We ran DFT-r2SCAN on ordered Hg₀.₂Cd₀.₈Te (space group R3m) and found that its formation energy per atom is -0.5 eV atom⁻¹. When Cu7 In8 Sn1 Te16 (space group I-4) is calculated with HSEsol, the formation energy per atom is -0.3 eV atom⁻¹. We ran r²SCANh on MgHg7Zn8S16 (space group P1) and found that its formation energy per atom is -0.7 eV atom⁻¹. We ran DFT-r2SCAN on Mn1 Pd1 Sb2 Ti2 (space group R3m) and found that its formation energy per atom is -0.5 eV atom⁻¹.